DFT results

Crystal, System, Functional, Mn–N(ring) Wiberg bond index, Minimum manganese–water Wiberg bond index, Maximum Mn–OH₂ Wiberg bond index
aqueous species Mn(CH2N5)(H2O)5⁺, "octahedral, sextet, ligand bound by 1 ring N; ligand, in any protonation state: 5-aminotetrazolate", ωB97M-V/SMD//B3LYP-D4 with no outer waters, 0.20, 0.14, 0.16